crystal, symmetry, system, method, remark, result
SiH2Cl* dissociation to SiHCl* + H* on the CoSi2(110) surface exposing both Co and Si, -, -, rev-vdW-DF2, -, Si-H distance in the transition state (breaking bond) 2.24 Å; magnitude of the transition state's imaginary frequency (rigid slab) 447 cm-1; net Bader charge on the adsorbate in the transition state -0.02 e; zero-point correction to the forward barrier -0.06 eV
clean amorphous InGaZnO4 surface, -, "intact adsorbed WF6, adsorbate coverage of 0.86 per nm²", r²SCAN on r²SCAN+rVV10 geometries, "one small patch, and a learned potential made the glass; partly dissociated, with a bond stretched by over 18%; a bond of the surface opens", shift of the vacuum level by the adsorbate (relative to the adsorbate-free surface) 0.43 eV
hexagonal BN, -, "vacant N site, expt. lattice, Q = -1", r²SCAN, the vacancy's electrons may be shared out unevenly, Bader charge of B (one atom 1.1 Å from the defect's centre) 1.17 e; Bader charge of B (one atom 1.3 Å from the defect's centre) 1.33 e; Bader charge of B (one atom 1.4 Å from the defect's centre) 1.34 e; Bader charge of N (mean over 4 atoms 2.4 Å from the defect's centre) -2.20 e; Bader charge of N (mean over 2 atoms 2.5 Å from the defect's centre) -2.23 e; Bader charge of B (one atom 2.8 Å from the defect's centre) 2.20 e
dissociation of Ta(NH)Br3* into Ta(NH)Br2* and Br* on N-terminated ε-TaN(10-11), -, -, rev-vdW-DF2, this method missed its lab check, activation barrier from the adsorbed reactant 0.08 eV
bare TiN(100), -, "inhibitor layer of 1,2,4-triazole (bound by triazole → C2H2N3* + ½ H2), 1.78 nm² cell", r²SCAN+rVV10, this method missed its lab check on layers' densities and losses, reaction energy per added molecule (from 3.9 to 4.5 per nm²) -1.95 eV; reaction energy per added molecule (from 4.5 to 5 per nm²) -1.56 eV; reaction energy per added molecule (from 5 to 5.6 per nm²) -1.43 eV; reaction energy per added molecule (from 5.6 to 6.2 per nm²) 0.89 eV
gas-phase dissociation La(iPrCp)3⁻ (rearranged) → La(iPrCp)2 + iPrCp⁻, -, -, ωB97M-V//ωB97X-D3(BJ), not checked against measurements, dissociation energy at 0 K 3.03 eV
pair of neutral Fe and Y atoms in vacuum, -, "zero of energy at infinitely separated atoms, lowest electronic state obtained", scalar-relativistic PBE0, not checked against measurements, interaction energy (0.6 Å apart) 924.9 eV; interaction energy (0.7 Å apart) 528.8 eV; interaction energy (0.8 Å apart) 294.1 eV; interaction energy (0.9 Å apart) 167.8 eV; interaction energy (1 Å apart) 98.09 eV; interaction energy (1.1 Å apart) 57.90 eV
"thermal ALD of Rh on Rh(111) from Rh(CH2CHCHCH2)Cp, then O2", -, "doses: 10 Pa for 2 s then 100 Pa for 10 s, with 5 s purges", a mean-field microkinetic model on RPBE//rev-vdW-DF2 (worse than guessing on published processes), "this model missed its lab check; the precursor already loosens a ligand as it lands; the model has no sink for the precursor's carbon, so any that stays limits growth; no growth of Rh, with solid C favoured; that may be false, as this functional puts deposition too far uphill", net Rh growth per cycle (100 °C) 0.00 atoms/nm²
"hydroxylated (101) surface of α-cristobalite SiO2, 4.9 OH nm⁻², all single silanols", -, "reaction O-HfI3* + H2O + H2O → O-HfI2(OH)* + HI + H2O (co-reactant's ligand exchange; following O-H* + HfI4 → O-HfI3* + HI; the grafted Hf is bonded to one O and one OH of the surface), 1.63 nm² supercell", r²SCAN+rVV10, the saddle covers only part of the step; the saddle may be that of another motion, zero-point correction to the activation barrier (from the adsorbed state) -0.11 eV; zero-point correction to the transition-state energy (relative to the separated reactants) 0.13 eV
SiO2 on the polar faces of 4H-SiC, -, "O dangling bond (backed by one Si) (charge -1; 3.4 Å into the amorphous SiO2 from the interface at the Si face (0001) of 4H-SiC; nearest its centre are O at 0.0 Å, Si at 1.5 Å and O at 2.7 Å) in a stack", PBEsol on HSE06 geometries, atoms' shifts narrowly missed their lab check; one small model of the interface, initial-state Si 2p binding-energy shift caused by the defect (one atom 3.7 Å from the defect's centre) -0.63 eV; initial-state O 1s binding-energy shift caused by the defect (one atom 3.7 Å from the defect's centre) -0.54 eV; initial-state O 1s binding-energy shift caused by the defect (one atom 3.8 Å from the defect's centre) -0.75 eV
amorphous carbon-doped silicon oxide (SiCOH) with a methyl/Si molar ratio of unity (represented by Si22C22O33H66), -, "reaction Si-O + H2 → Si-H + H-O of one molecule with one Si-O bond, at one 1.63 Å bond picked for a low product, with the attacked Si bonded to 3 O and 1 C, and the leaving O to 2 Si at an angle of 135° to the bond, at the transition state", r²SCAN+rVV10, the glass is a bond-switching model, imaginary wavenumber with the rest of the glass held still 766 cm-1; distance from the attacked Si to the leaving O 1.86 Å; distance from the attacked Si to the molecule's attacking H 1.72 Å; distance from the molecule's attacking H to the transferred H 1.22 Å; distance from the leaving O to the transferred H 1.08 Å
an isolated pair of neutral Xe and Hf atoms, -, "lowest electronic state found, head-on collision, by centre-of-mass energy", scalar-relativistic CCSD(T), not checked against measurements, distance of closest approach (at 300 eV) 1.009 Å
CuInP2S6-type monolayer of CuInP2S6 in its polar form, -, "the polar form is taken with its dipole pointing up, in an applied vertical field D/ε0, positive upward, atoms held fixed", r²SCAN+rVV10, not checked against measurements, out-of-plane electronic polarizability per area over ε0 (slope of the potential step against the field) 5.09 Å
Hf adatom on the Al-terminated (112) surface of tetragonal Al3Hf (Strukturbericht D0_22), -, "as-cleaved surface cell kept, top atoms shifted to the lowest minimum found", RPBE, the same calculation in r2SCAN missed its lab check on pure metals' adatoms; its lowest form is Hf on Al's site plus Al adatom; a lower path may exist; no saddle was resolved above the path's highest minimum; the saddle point is unconfirmed; uses lower magnetic states in which it wasn't relaxed, "migration barrier (along [11-1]) 1.67 eV; activation energy of diffusion, formation plus migration (along [11-1], stoichiometric crystal at 300 °C) 3.13 eV; migration barrier counted from the lowest metastable state on its path (along [11-1]) 0.66 eV; migration barrier (across [11-1]) 1.52 eV; activation energy of diffusion, formation plus migration (across [11-1], stoichiometric crystal at 300 °C) 2.98 eV; migration barrier counted from the lowest metastable state on its path (across [11-1]) 0.46 eV"
gas-phase insertion TS for HfF4 + SiH2 → Hf(SiH2F)F3, -, "spin multiplicity 1, reaction step 2/2", ωB97X-D3(BJ), -, magnitude of the imaginary frequency 101 cm-1; total Hirshfeld charge on the first reactant's atoms -0.10 e
PbS, "Fm-3m, no. 225", slip by 1/2[1-10] on the (110) plane, r²SCAN, -, slip vector length 4.225 Å
gaseous LaBr2, -, name: lanthanum dibromide, PBE0-D3(BJ)//ωB97X-D3(BJ), not checked against measurements, adiabatic ionization energy 5.94 eV; vertical electron affinity 1.13 eV; adiabatic electron affinity 1.21 eV; anion vertical detachment energy 1.29 eV
bixbyite In2O3, Ia-3, "C on O's site next to C on O's site, charge +2, C2 symmetry", RPBE at r²SCAN's lattice, -, bond length C-C (at the defect) 1.268 Å
"Ru (0001), bare", -, "MoO2Cl2 adsorbed on a full inhibitor layer of aniline (bound by aniline → C6H6N* + ½ H2; 1.9 per nm²), surface cell area 1.57 nm²", optB88-vdW//r²SCAN+rVV10, not checked against measurements, molecular adsorption energy (negative if bound) -2.75 eV
oxygen interstitial (O_i) in amorphous In-Zn oxide with In:Zn = 2:1, -, "O_a–O_b peroxo species when q = 0, r(O_a–In) = 2.07, 2.37 Å, r(O_b–Zn) = 2.02 Å, r(O_b–In) = 2.26, 2.28 Å", r²SCAN, "a learned potential made the glass; not checked against measurements, and a related check on crystals missed; the RPA puts such levels lower in energy; one site in one model; includes a lasting rearrangement of the glass", transition level below conduction band (0/-2) 0.74 eV
CsCl-type RuAl Σ3 (111)[1-10] symmetric tilt boundary with Mn replacing Ru, -, solute coverage of 6.49 nm⁻², PBEsol + Landauer transport, the same calculation in r2SCAN missed its lab check on pure metals' clean boundaries; the functionals differ widely on the added resistance; what a magnetic solute adds depends strongly on the functional; may not be converged, specific resistance added to the clean boundary's 0.35 fΩ m²; specific resistance 1.84 fΩ m²; mean electron reflection probability 71.9 %; Landauer conductance per area 0.3897 ×10¹⁵ S/m²
gas-phase formation of RuOClF3 and HF from RuOF4 and HCl by protonolysis, -, -, PBE0-D3(BJ)//ωB97X-D3(BJ), "the same calculation in ωB97M-V missed its lab check on activation energies; part of the path wasn't followed, so the barrier may be higher", "activation enthalpy at 298 K (from separated reactants, singlet path) 33.8 kJ/mol"
reaction WF2Cl3(g) + e⁻ → WFCl3(g) + F⁻(g), -, -, PBE0-D3(BJ)//ωB97X-D3(BJ), not checked against measurements, thermochemical threshold energy at 0 K 1.28 eV
CH3CH2CH* dissociation to CH3CH2C* + H* on the CoSi(100) surface exposing both Co and Si, -, -, harmonic transition-state theory on r²SCAN+rVV10//rev-vdW-DF2, the same calculation in rev-vdW-DF2 missed its lab check on barriers; the slab's lower magnetic state isn't used, "log10 of the forward rate constant in s⁻¹ (200 °C) 6.6; log10 of the forward rate constant in s⁻¹ (300 °C) 7.8; log10 of the forward rate constant in s⁻¹ (400 °C) 8.6; log10 of the backward rate constant in s⁻¹ (300 °C, per site at unit coverages) 8.7"
wurtzite Al0.67Sc0.33N co-doped with Ca on 2.08% of cation sites and O on 2.08% of anion sites, -, "zero stress, single Al31Sc16CaN47O SQS, homogeneous polarization switching via the nonpolar h-BN-like phase", r²SCAN+rVV10, -, volume per cation site (at the transition state) 22.23 Å³; c/a ratio (at the transition state) 1.291; theoretical band gap (at the transition state) 2.14 eV
β-Si3N4(0001) covered with NH2 (6.0 nm⁻²) and NH (6.0 nm⁻²), -, "band of the antisymmetric N-H stretch of weakly hydrogen-bonded NH2 bonded to Si (7 modes per cell) at the reacting site before the step N-H* + MoF6 → N-MoF5* + HF, 1.5 nm² surface cell", PBEsol, not checked against measurements, "infrared intensity (per cell, field normal to the surface) 53 km/mol"
"aqueous conversion of [NbO(NH2OH)(OH)3(H2O)] (distorted octahedral, singlet, ligand bound by 1 O on N, protonated at amine N) to [NbO(NH2O)(OH)2(H2O)2] (pentagonal bipyramidal, singlet, ligand bound by 1 O on N and 1 amine N)", -, "balanced by liquid water; ligand, in any protonation state: hydroxylamine", LC-ωPBE-D3(BJ)/SMD//B3LYP-D4 with no outer waters, not checked against measurements, standard Gibbs energy change at 25 °C -3.1 kJ/mol
Fd-3m Si_(1−x)Al_x with x = 0.781% (3.9×10²⁰ substitutional Al atoms per cm³), -, "neutral dopants arranged periodically, fixed undoped r2SCAN cell, without spin-orbit interaction", TASK on r²SCAN geometries, the same calculation in HSE06 missed its lab check, optical effective mass of the holes 0.328 m_e; unscreened plasma energy 1.28 eV
gaseous MoH2F2, -, name: difluorodihydridomolybdenum, B2GP-PLYP-D3(BJ)//ωB97X-D3(BJ), not checked against measurements; a ground state's spin is unsure, vertical ionization energy 9.44 eV; adiabatic ionization energy (the cation is rearranged) 8.92 eV; vertical electron affinity 0.98 eV; adiabatic electron affinity 1.36 eV; anion vertical detachment energy 2.16 eV
"Cu2O(100) with a bridging OH density of 5.6 nm⁻², as a model of the native oxide on Cu", -, "reaction Hf(NMe2)4 → Hf(NMe2)3* + NMe2* (Hf(NMe2)4 = tetrakis(dimethylamido)hafnium) at a full inhibitor layer of bis(dimethylamino)dimethylsilane (bound by SiMe2(NMe2)2 + H* → SiC4H12N* + C2H7N; 1.4 per nm²), less one molecule per cell,, surface cell area 1.43 nm²", HSE06-D3(BJ)//r²SCAN+rVV10, "not checked against measurements; from a constrained structure, not a true saddle", transition-state energy (relative to the separated reactants) -0.94 eV; activation barrier (from the adsorbed state) 0.70 eV
a free-standing (001) film of 8 cation layers cut from anatase (I41/amd) TiO2, -, bare, r²SCAN+rVV10, not checked against measurements; these methods wrongly put other TiO2 phases below rutile, energy relative to the bulk rutile (P42/mnm) phase 297.9 meV per cation; energy of the crystal that it was cut from relative to the bulk rutile (P42/mnm) phase -4.3 meV per cation
freestanding (001)-oriented monoclinic HfO2 (P21/c) thin film with a thickness of 6 cation layers, -, H2O uptake: 2 per 26 Å² per face, one-shot HSE06 on r²SCAN+rVV10 orbitals and geometries, not checked against measurements; sensitive to the arrangement of H, "change in ionisation energy from the bare film (from the bulk band edge, mean of both faces) -1.50 eV"